First-principles data

When Sr2TiMoO6 in Fm-3m is calculated with DFT-r2SCAN, the Poisson's ratio (Voigt–Reuss–Hill average) is 0.269, the longitudinal acoustic velocity (polycrystalline average) is 7.701 km s⁻¹, the speed of sound (shear waves, polycrystal) is 4.332 km s⁻¹ and the Debye temperature from elastic constants is 622.9 K.
We ran DFT-r2SCAN on Ba2SrUO6 in R-3 and found that its average electronic part of the relative permittivity is 3.899, its static refractive index n(0) averaged over directions is 1.974 and its optical anisotropy Δn (n_e − n_o) is -0.026.
We ran PET-OMAD-S (machine-learned potential) on Li2HgGeS3Se in Cm and found that its formation enthalpy is -0.73 eV/atom.
When In2B2As3Sb in Fmm2 (at 2 GPa) is calculated with DFT-r2SCAN, the calculated electronic band gap is 0.00 eV.
Measurements on unstrained CuGaTe2 (chalcopyrite, I-42d) find a band gap of 1.2 eV (300 K). When chalcopyrite CuGaTe2 in I-42d (+1% uniaxial strain along [110], other dimensions held) is calculated with evGW@r2SCAN, the calculated electronic band gap is 1.10 eV.
We ran DFT-HSE06 on BaAuSn in Pmmm and found that its mean density of states in a window of roughly ±0.2 eV centred on E_F is 0.522 states/eV per atom.
When W4IrPtNi2Al8 in Fmm2 is calculated with v2-sregTM (remark: doubtful), the extinction coefficient k at 589 nm is 3.338.
We ran DFT-r2SCAN on SnC in P3m1 and found that its formation enthalpy is 1.24 eV/atom.
When Ga4Al2As3Sb3 in P3m1 is calculated with DFT-r2SCAN, the V/N is 25.9 Å³ per atom.
We ran DFT-HSE06 on Ga2GeO5 in Pnnm (at 5 GPa) and found that its calculated lowest direct band-gap energy E_dir is 4.598 eV.
We ran GW (G0W0 from r2SCAN) on BaNa2GeSSe3 in P1 and found that its calculated electronic band gap is 3.48 eV.
When Y3Au2Mg3 in P-62m is calculated with DFT-r2SCAN, the mean density of states in a window of roughly ±0.2 eV centred on E_F is 0.824 states/eV per atom.
When Ni2V2O7 in C2/c is calculated with DFT-r2SCAN (remark: not the ground state), the length of lattice vector a is 7.523 angstrom, the b-axis lattice constant is 8.084 angstrom, the unit-cell parameter c is 10.13 angstrom, the crystallographic density D_x is 3.834 g/cm3, the average nearest-neighbor distance is 1.740 angstrom and the angle between the a and c axes of the conventional cell is 111.4 °.
When TiNiCo2 in P4/mmm is calculated with RPA@PBEsol (remark: doubtful: it includes the strain energy of another functional's geometry), the formation enthalpy is -0.23 eV/atom.
In the lab, CdGeAs2 (I-42d) shows a shear modulus of 28 GPa, a Young's modulus of 76.2 GPa, a C11 of 98 GPa (single crystal), a C12 of 59.6 GPa (tetragonal, single crystal, 298 K), a C13 of 59.7 GPa (chalcopyrite, single crystal, 290 K, ultrasonic wave velocity) and a C33 of 86.6 GPa (single crystal). We ran DFT-r2SCAN on chalcopyrite CdGeAs2 and found that its G_VRH is 31.02 GPa, its Hill-averaged Young's modulus is 79.67 GPa, its elastic stiffness c11 is 92.56 GPa, its elastic stiffness c12 is 46.24 GPa, its elastic stiffness c13 is 48.67 GPa and its elastic stiffness c33 is 81.66 GPa.
When hexagonal SrNiO3 (at 9 GPa) is calculated with DFT-PBEsol, the V/N is 10.9 Å³ per atom.